Computed values

inward diffusion of N at the Si-terminated IrSi(011) surface, axes b < a < c, 1.3 N atoms/nm², from its most stable site up to 2.15 Å deep to that 2.15 to 4.3 Å deep by rev-vdW-DF2 + harmonic transition-state theory (remark: not checked against measurements; a whole plane shifted sideways, so it may depend on the slab's size) -> log₁₀ k (T = 200 °C, k in s⁻¹) 1.5, log₁₀ k (T = 300 °C, k in s⁻¹) 3.5, log₁₀ k (T = 400 °C, k in s⁻¹) 5.0
antimony-doped HfO2 in the polar Pca2_1 phase, Sb on 18.8% of cation sites with compensating V_O on 4.69% of O sites, stress-free, one quasi-random Hf26Sb6O61 cell, lowest unconstrained path found for polarization reversal in 32 formula units by r²SCAN (remark: not checked against measurements) -> switching barrier Eb 45.4 meV per formula unit
zinc-blende InP [F-43m], Si on P's site, in its lowest form at each charge by HSE06 -> relaxation volume in charge state -1 with the Fermi level at the valence band maximum 4.7 Å³, relaxation volume in charge state -1 with the Fermi level at the conduction band minimum -9.4 Å³, formation energy shift per percent of tensile biaxial (001) strain, q = -1, at EF = EV -19 meV/%, ∂E_form/∂ε for [110] uniaxial loading with free lateral relaxation, tensile strain positive, charge -1, Fermi energy at the VBM -9 meV/%
1L PtSe2 on 1L HfSe2 with parallel alignment and AbC-AbC stacking order, sites lettered from the bottom, anions in capitals, strained to a common lattice by LDA (remark: not checked against measurements) -> valence band edge referenced to the upper vacuum level -5.615 eV, CB edge position vs. top vacuum level -5.392 eV